Compound, Symmetry, Case, Theory, Remark, Formation energy per atom [eV per atom], measured
Cd₃ZnS₂Te₂, Pm, -, PBE, -, -0.5, -
MgCdZn₂Te₄, P3m1, periodic 1/1 multilayer, MS2, doubtful: it includes the strain energy of another functional's geometry, -0.5, -
TaNbO4F2, Pmmm, 3 + 3 superlattice, PBE, -, -2.9, -
BiSbSe₃, -, two-dimensional (2D) nanosheet, PET-OMat-S+D3(BJ) (machine-learned potential), -, -0.3, -
Ti₂HfSiS₈, Pmma, periodic 2/2 multilayer, PBEsol, -, -1.1, -
HfSSe, P3m1, -, r2SCAN, doubtful: it includes the strain energy of another functional's geometry, -1.7, -
AuCu₂, P-3m1, -, PET-OMat-S (machine-learned potential), -, 0.0, -
CaMg2Bi2, P-3m1, -, PET-OMat-S (machine-learned potential), -, -0.5, -
HfSnCl₈, P-1, periodic 2/2 multilayer, r2SCAN+D3(BJ), -, -1.6, -
MnFeCo₂Pt₂Ni₂, P4mm, periodic 1/1 multilayer, PBE, -, -0.1, -
Zn₄TeSSe₂, P3m1, periodic 1/1 multilayer, r2SCAN+D3(BJ), doubtful: it includes the strain energy of another functional's geometry, -0.8, -
Hf2Zr2NbVN6, P3m1, 2 + 2 superlattice, PBE, -, -1.4, -
Na2O, Pn-3m, -, TPSS, doubtful: it includes the strain energy of another functional's geometry, -1.0, "Na2O (α, cubic): formation enthalpy -418 kJ/mol (298 K)"
ordered ZrSe₀.₅Te₁.₅, P3m1, -, LDA, doubtful: it includes the strain energy of another functional's geometry, -1.0, -
HfVO₄, P-42₁m, periodic 2/2 multilayer, PBEsol, -, -2.9, -
PdBrCl, R-3m, periodic 2/2 multilayer, rev-vdW-DF2, -, -0.4, -